Crystal, Symmetry, Case, Method, Remark, Result
(10-10) PtSc3Si2Zn3 surface, "P-62m, No. 189", 22.5 Å film, HSE12s, -, DOS within ~0.2 eV of EF 0.276 states/eV per atom
AgCuTi2Zr2, "Pm, No. 6", -, r2SCAN, -, volume per atom 18.3 Å³/atom
Sb6Se4Te5, "C2/m, No. 12", "nanosheet, 1 layer", HSE06+D3(BJ), -, CBM depth below vacuum 4.50 eV
AgAu2Zn, "P4/mmm, No. 123", "neutral interstitial nitrogen, 32-atom cell", r2SCAN+SOC, -, DOS within ~0.4 eV of EF 0.237 states/eV per atom
PdPt3V2, "Cmmm, No. 65", -, MACE-MPA-0 (machine-learned potential), -, lowest Γ-point phonon frequency excluding acoustic modes (imaginary reported as negative) 83.81 cm-1
(11-20) AgCu3Ni2Sn2 surface, "R-3m, No. 166", 10.7 Å film, r2SCAN, -, vacuum work function 4.57 eV
AuSiV6, "Pm-3, No. 200", -, r2SCAN, -, DOS within ~0.4 eV of EF 1.018 states/eV per atom; near-EF spin polarization -1.15 %; largest local magnetic moment (spin contribution) 0.420 μB
As2BaCdSr, "Cmc21, No. 36", -, r2SCAN, -, electron effective mass 0.15 m0
WMo2STeSe4, Cm, -, HSE06, doubtful: it includes the strain energy of another functional's geometry, mixing enthalpy with respect to Cm WMo2SSe5 and Cm WMo2STe5 8.098 meV/atom
Ag5Ga6Mg, "C2/m, No. 12", "neutral magnesium on the gallium site (site 2 of 2), 36-atom cell, from the pure elements", PBEsol, -, defect formation energy -0.29 eV
C3GeSi3Sn, "P3m1, No. 156", "neutral missing carbon atom (site 2 of 6), 48-atom cell", r2SCAN, -, mean radial displacement of the defect's first coordination shell (positive outward) -0.212 Å; largest atomic shift in the host crystal 1.037 Å
Al4NiSc2Si2, -, "slab model of the (001) surface, about 9 Å thick (on the ordered crystal's own axes)", HSE06, -, DOS within ~0.2 eV of EF 0.489 states/eV per atom
SnGeSe3, P-31m, "sheet, 1 layer", vdW-DF3-opt2, -, vacuum work function 5.30 eV
ordered Mg0.125Cd0.125Zn0.75O, "P3m1, No. 156", "neutral missing zinc atom (site 2 of 2), 32-atom cell", HSE06, -, computed largest eigenvalue gap in the neighborhood of the Fermi level 1.387 eV; computed highest occupied to lowest unoccupied eigenvalue gap 0.420 eV; total spin magnetic moment of the cell 2 μB; largest local magnetic moment (spin contribution) 0.609 μB
ordered Nb3Se0.5S0.5, "Pm-3, No. 200", -, r2SCAN, -, volume per atom 16.6 Å³/atom
PtRu2Si6Zr6, "Immm, No. 71", -, vdW-DF2, -, DOS within ~0.4 eV of EF 0.622 states/eV per atom
(11-20) C4NbSiTi2 surface, "P3m1, No. 156", 8.1 Å film, rMS-RPBEl, -, vacuum work function 3.20 eV
ClCs2CuI5Mn, "Fmm2, No. 42", -, TM, -, magnetic moment 0.40 μB/atom
(100) Ba2InMg6 surface, "C2/m, No. 12", 10.6 Å film, HSE06, -, vacuum work function 2.72 eV
Ni2PdPt, "R-3m, No. 166", -, MACE-MPA-0 (machine-learned potential), without LO-TO splitting, top zone-centre optical mode 266 cm-1
Be2Y2SiO7, P-421m, "(100) surface, 3.6 Å film", PBEsol, -, IP 6.08 eV
As4Cu2Mg2Sr3, "P-3m1, No. 164", -, PBEsol, -, Voigt–Reuss–Hill shear modulus 41.78 GPa; modulus of elasticity (Hill average) 101.1 GPa; elastic constant C11 127.1 GPa; elastic constant C12 36.43 GPa
(100) Mo2Pt5Rh2 surface, "C2/m, No. 12", 4.1 Å film, HSE06, -, vacuum work function 4.85 eV
Cd4Hg2SSe5, "R3, No. 146", "substitutional aluminum impurity at the mercury site (site 1 of 2), 1 in 4", HSE06, -, computed largest eigenvalue gap in the neighborhood of the Fermi level 0.724 eV; computed highest occupied to lowest unoccupied eigenvalue gap 0.000 eV